First-principles data

Within PBEsol, VKCs2Br6 in No. 225 (remark: doubtful: the average over energy may be far from the value at the Fermi level itself, and can even change the other way) is found to have a density of states N(E) averaged over approximately EF ± 0.2 eV of 0.758 states/eV per atom.
Within PBEsol, L12 TiAl3 in Pm-3m (-3% uniaxial strain along [110]) is found to have a density of states N(E) averaged over approximately EF ± 0.2 eV of 0.585 states/eV per atom, a Fermi-surface average of vF of 5.119 10⁵ m/s, a strain energy of 9.515 meV per atom and a stress along the uniaxial loading direction (positive for tension) of -6.792 GPa.
MoTiNb2 in No. 123 was studied in rSCAN, where its density of states N(E) averaged over approximately EF ± 0.2 eV equals 1.273 states/eV per atom and its Fermi-surface average of vF equals 3.974 10⁵ m/s.
Within r2SCAN+D3(BJ), molybdenum diselenide (MoSe2) in No. 11 (-1.2% equibiaxial strain in (001)) (remark: doubtful: the average over energy may be far from the value at the Fermi level itself, and can even change the other way) is found to have a density of states N(E) averaged over approximately EF ± 0.2 eV of 0.167 states/eV per atom.
Within WC, CuBaSeO6 in No. 149 is found to have a density of states N(E) averaged over approximately EF ± 0.2 eV of 0.557 states/eV per atom.
CuIr in No. 141 was studied in LDA, where its density of states N(E) averaged over approximately EF ± 0.2 eV equals 0.909 states/eV per atom and its Fermi-surface average of vF equals 3.097 10⁵ m/s.
Within r2SCAN, Cr2Mn2NbTa in No. 44 (lattice fixed to that of TaNbV2Cr2) (remark: doubtful) is found to have a density of states N(E) averaged over approximately EF ± 0.2 eV of 0.967 states/eV per atom, a DOS spin polarization near EF of 27.46 % and a highest spin moment of any atom of 2.561 μB.
Within LDA, Pt2PdAsTe in No. 11 is found to have a density of states N(E) averaged over approximately EF ± 0.2 eV of 0.491 states/eV per atom.
V5Se2S2 in No. 12 (+2.4% equibiaxial strain in (001)) was studied in PBEsol, where its density of states N(E) averaged over approximately EF ± 0.2 eV equals 0.684 states/eV per atom, its strain energy equals 13.18 meV per atom and its mean in-plane stress σ∥ (positive = tensile) equals 5.911 GPa.
PbRu2La2Si in No. 99 was studied in revTPSS, where its density of states N(E) averaged over approximately EF ± 0.2 eV equals 0.861 states/eV per atom.
Within r2SCAN, tungsten (W) in No. 223 (-0.5% strain applied along the [110] axis) (remark: doubtful) is found to have a density of states N(E) averaged over approximately EF ± 0.2 eV of 0.326 states/eV per atom.
Within PBEsol+SOC, AlRhU in No. 189 (+1.5% strain applied along the [0001] axis) is found to have a density of states N(E) averaged over approximately EF ± 0.2 eV of 1.679 states/eV per atom, a highest spin moment of any atom of 1.392 μB and a maximum magnitude of the site-projected orbital moment of 1.475 μB. When unstrained AlRhU (ZrNiAl type, P-62m) is measured, the ordered moment is 0.94 μB (for U, polarized neutron diffraction).